Simulation summary

tetragonal AsCu2NiS4 [I-42m]; r²SCAN; magnetic moment: 0.00 μB per atom